{"compound": "thermal ALD of ZrSi2 on Si-terminated ZrSi2(021) (axes c < a < b) from ZrCpCl3, then SiH2Cl2", "system": "doses: 10 Pa for 2 s then 100 Pa for 10 s, with 5 s purges", "method": "a mean-field microkinetic model on rev-vdW-DF2 (worse than guessing on published processes)", "remark": "this model missed its lab check; the model has no sink for the precursor's carbon, so any that stays limits growth; some by-products' volatility is assumed; saturation is unsure, as dense layers rebuild the surface; no growth of ZrSi2, with solid ZrCl3 favoured; that may be false, as this functional puts deposition too far uphill", "net Si GPC at 100 °C [atoms/nm²]": 0.00, "net Zr GPC at 100 °C [atoms/nm²]": 0.00, "net Si GPC at 200 °C [atoms/nm²]": 0.00, "net Zr GPC at 200 °C [atoms/nm²]": 0.00}
{"compound": "thermal ALD of TiSi2 on Si-terminated C49-TiSi2(021) (axes a < c < b) from Ti(CH3)Cl3, then SiH2Cl2", "system": "doses: 10 Pa for 2 s then 100 Pa for 10 s, with 5 s purges", "method": "a mean-field microkinetic model on optB88-vdW//rev-vdW-DF2 (worse than guessing on published processes)", "remark": "this model missed its lab check; the model has no sink for the precursor's carbon, so any that stays limits growth; some by-products' volatility is assumed; saturation is unsure, as dense layers rebuild the surface; no growth of TiSi2, with solid C favoured; that may be false, as this functional puts deposition too far uphill", "net Si GPC at 400 °C [atoms/nm²]": 0.00, "net Ti GPC at 400 °C [atoms/nm²]": 0.00}
{"compound": "thermally driven ALD of CoSi2 on (111)-oriented, Si-terminated CoSi2 with the pulse sequence [Co(acac)2] → SiH2I2", "system": "doses: 10 Pa for 2 s then 100 Pa for 10 s, with 5 s purges, acac: acetylacetonate", "method": "a mean-field microkinetic model on optB88-vdW//rev-vdW-DF2 (worse than guessing on published processes)", "remark": "this model missed its lab check; growth from the precursor alone may be false; the model has no sink for the precursor's carbon, so any that stays limits growth; saturation is unsure, as dense layers rebuild the surface; no growth of CoSi2, with solid SiO2 favoured; that may be false, as this functional puts deposition too far uphill", "net Si GPC at 400 °C [atoms/nm²]": 0.00}
{"compound": "thermal ALD of WSi2 on Si-terminated tetragonal WSi2(112) using W(CO)6 and then SiH3CH3", "system": "doses: 10 Pa for 2 s then 100 Pa for 10 s, with 5 s purges", "method": "a mean-field microkinetic model on r²SCAN+rVV10//rev-vdW-DF2 (worse than guessing on published processes)", "remark": "this model missed its lab check; growth from the precursor alone may be false; the model has no sink for the precursor's carbon, so any that stays limits growth; saturation is unsure, as dense layers rebuild the surface; no growth of WSi2, with solid SiC favoured; that may be false, as this functional puts deposition too far uphill", "net Si GPC at 400 °C [atoms/nm²]": 0.0083, "net W GPC at 400 °C [atoms/nm²]": 0.00}
{"compound": "three-pulse thermal ALD process for Ti5Si3 with TiF4 first, Si2Cl6 second and H2 third on Si- and Ti-co-terminated Ti5Si3(0001)", "system": "doses: 10 Pa for 2 s then 100 Pa for 10 s then 100 Pa for 10 s, with 5 s purges", "method": "a mean-field microkinetic model on optB88-vdW//rev-vdW-DF2 (worse than guessing on published processes)", "remark": "this model missed its lab check; some by-products' volatility is assumed; etching; that may be false, as this functional puts deposition too far uphill; the amount may depend on the film's assumed reach", "net Si GPC at 400 °C [atoms/nm²]": -5.6, "net Ti GPC at 400 °C [atoms/nm²]": -9.4}